Calculated properties

G0W0@ωB97X-D3(BJ)//ωB97X-D3(BJ) run on gaseous MoCl(CO)2, name: dicarbonylchloromolybdenum (remark: not checked against measurements; a ground state's spin is unsure) finished: binding energy of occupied level 13, counted from the highest, with levels of like energy grouped = 19.5 eV, binding energy of occupied level 14, counted from the highest, with levels of like energy grouped = 24.0 eV, binding energy of occupied level 15, counted from the highest, with levels of like energy grouped = 35.1 eV
G0W0@ωB97X-D3(BJ)//ωB97X-D3(BJ) run on gaseous Mo(C4H6)(CO), name: (butadiene)(carbonyl)molybdenum (remark: not checked against measurements) finished: binding energy of occupied level 13, counted from the highest, with levels of like energy grouped = 17.3 eV, binding energy of occupied level 14, counted from the highest, with levels of like energy grouped = 17.6 eV, binding energy of occupied level 15, counted from the highest, with levels of like energy grouped = 20.5 eV, binding energy of occupied level 16, counted from the highest, with levels of like energy grouped = 22.8 eV, binding energy of occupied level 17, counted from the highest, with levels of like energy grouped = 25.2 eV, binding energy of occupied level 18, counted from the highest, with levels of like energy grouped = 32.6 eV
G0W0@ωB97X-D3(BJ)//ωB97X-D3(BJ) run on gaseous RuCpMe, name: (cyclopentadienyl)(methyl)ruthenium (remark: not checked against measurements) finished: binding energy of occupied level 13, counted from the highest, with levels of like energy grouped = 22.8 eV, binding energy of occupied level 14, counted from the highest, with levels of like energy grouped = 27.0 eV